DFT results

A neutral indium-on-barium antisite (InBa) (site 1 of 3) in Ba4In2O (space group P2_1/m, No. 11) (28 atoms per supercell) was studied in r2SCAN, where its average outward movement of the atoms coordinating the defect site equals -0.069 angstrom and its largest atomic shift in the host crystal equals 0.611 angstrom.
A neutral vacant strontium site (VSr) in SrCa3Pt (space group Pm-3m, No. 221) (40 atoms per supercell) was studied in r2SCAN, where its average outward movement of the atoms coordinating the defect site equals -0.051 angstrom and its largest atomic shift in the host crystal equals 0.051 angstrom.
A neutral vacant platinum site (VPt) in PtSbS (space group P2_13, No. 198) (24 atoms per supercell) was studied in r2SCAN, where its average outward movement of the atoms coordinating the defect site equals -0.021 angstrom and its largest atomic shift in the host crystal equals 0.114 angstrom.
A neutral B vacancy in YbPt2B (space group P6222) (36-atom cell) was studied in r2SCAN, where its average outward movement of the atoms coordinating the defect site equals -0.118 angstrom and its largest atomic shift in the host crystal equals 0.137 angstrom.
A neutral K vacancy in rock-salt KBr (space group Fm-3m) (54-atom cell) was studied in r2SCAN, where its average outward movement of the atoms coordinating the defect site equals 0.121 angstrom and its largest atomic shift in the host crystal equals 0.121 angstrom.
A neutral Sc-on-V antisite in ScZnVO4 (space group Imma) (28-atom cell) was studied in r2SCAN, where its average outward movement of the atoms coordinating the defect site equals 0.058 angstrom and its largest atomic shift in the host crystal equals 0.076 angstrom.
Within PBEsol, a neutral U-on-Pt antisite (next to 3 Al and 6 U) in UPtAl (space group P-62m) (27-atom cell) is found to have an average outward movement of the atoms coordinating the defect site of -0.107 angstrom and a largest atomic shift in the host crystal of 0.320 angstrom.
A neutral vacant sulfur site (VS) (site 1 of 2) in ordered CdS0.4Se0.2Te0.4 (space group Cm, No. 8) (30 atoms per supercell) was studied in HSE06, where its average outward movement of the atoms coordinating the defect site equals -0.126 angstrom and its largest atomic shift in the host crystal equals 0.654 angstrom.
Within PBEsol, a neutral indium-on-aluminum antisite (InAl) (site 4 of 4) in In2Al4PSb5 (space group P1, No. 1) (24 atoms per supercell) is found to have an average outward movement of the atoms coordinating the defect site of 0.112 angstrom and a largest atomic shift in the host crystal of 0.128 angstrom.
Within r2SCAN, a neutral niobium-on-gold antisite (NbAu) in Nb5Au2 (space group I4/mmm, No. 139) (35 atoms per supercell) is found to have an average outward movement of the atoms coordinating the defect site of -0.004 angstrom and a largest atomic shift in the host crystal of 0.069 angstrom.
A neutral vacant terbium site (VTb) in RbTbS2 (space group R-3m, No. 166) (28 atoms per supercell) was studied in PBEsol, where its average outward movement of the atoms coordinating the defect site equals 0.276 angstrom and its largest atomic shift in the host crystal equals 0.303 angstrom.
A neutral vacant iron site (VFe) (site 2 of 3) in Fe5Al2 (space group R-3m, No. 166) (28 atoms per supercell) was studied in r2SCAN, where its average outward movement of the atoms coordinating the defect site equals -0.034 angstrom and its largest atomic shift in the host crystal equals 0.161 angstrom.
A neutral vacant platinum site (VPt) (site 4 of 4) in Ca2HfPt7P3 (space group I-4m2, No. 119) (26 atoms per supercell) was studied in r2SCAN, where its average outward movement of the atoms coordinating the defect site equals -0.030 angstrom and its largest atomic shift in the host crystal equals 0.072 angstrom.
A neutral vacant gallium site (VGa) (next to 6 Cu) in Hf2NiCu3Ga2 (space group P3m1, No. 156) (32 atoms per supercell) was studied in r2SCAN, where its average outward movement of the atoms coordinating the defect site equals -0.090 angstrom and its largest atomic shift in the host crystal equals 0.106 angstrom.
A neutral gallium-on-silver antisite (GaAg) in BaAgGa3 (space group I4mm, No. 107) (25 atoms per supercell) was studied in r2SCAN, where its average outward movement of the atoms coordinating the defect site equals -0.021 angstrom and its largest atomic shift in the host crystal equals 0.026 angstrom.
Within PBEsol, a neutral Co vacancy in CoPdNi6 (space group Cmmm) (32-atom cell) is found to have an average outward movement of the atoms coordinating the defect site of -0.013 angstrom and a largest atomic shift in the host crystal of 0.016 angstrom.
Within r2SCAN, a neutral indium-on-lanthanum antisite (InLa) (site 3 of 5) in ordered La7In0.5Al0.5 (space group P4/mmm, No. 123) (32 atoms per supercell) is found to have an average outward movement of the atoms coordinating the defect site of -0.087 angstrom and a largest atomic shift in the host crystal of 0.164 angstrom.
Within r2SCAN, a neutral Pt vacancy in Pt2CuGa3 (space group R-3c) (24-atom cell) is found to have an average outward movement of the atoms coordinating the defect site of -0.082 angstrom and a largest atomic shift in the host crystal of 0.111 angstrom.
Within r2SCAN, a neutral Te-on-Sn antisite (site 1 of 2) in PbSn3Te4 (space group Cmmm) (32-atom cell) is found to have an average outward movement of the atoms coordinating the defect site of 0.040 angstrom and a largest atomic shift in the host crystal of 0.274 angstrom.
A neutral Ni-on-Ge antisite in Ni5GeS2 (space group I4/mmm) (32-atom cell) was studied in r²SCAN+rVV10, where its average outward movement of the atoms coordinating the defect site equals -0.012 angstrom and its largest atomic shift in the host crystal equals 0.031 angstrom.
A neutral vacant oxygen site (VO) (2-fold site) in aluminium oxide (Al2O3) (space group Cm, No. 8) (30 atoms per supercell) was studied in r2SCAN, where its average outward movement of the atoms coordinating the defect site equals -0.243 angstrom and its largest atomic shift in the host crystal equals 0.250 angstrom.
Within r2SCAN, a neutral vacant zinc site (VZn) (site 1 of 4) in Cd2Zn4SeTe5 (space group P1, No. 1) (24 atoms per supercell) is found to have an average outward movement of the atoms coordinating the defect site of -0.104 angstrom and a largest atomic shift in the host crystal of 0.184 angstrom.
Within PBEsol, a neutral Fe-on-Ni antisite in Zr2Fe3Ni (space group R-3m) (24-atom cell) (remark: not the ground state) is found to have an average outward movement of the atoms coordinating the defect site of -0.013 angstrom and a largest atomic shift in the host crystal of 0.019 angstrom.
A neutral vacant selenium site (VSe) (site 2 of 3) in Sb6SSe3Te5 (space group P1, No. 1) (30 atoms per supercell) was studied in r²SCAN+D3(BJ), where its average outward movement of the atoms coordinating the defect site equals -0.108 angstrom and its largest atomic shift in the host crystal equals 0.401 angstrom.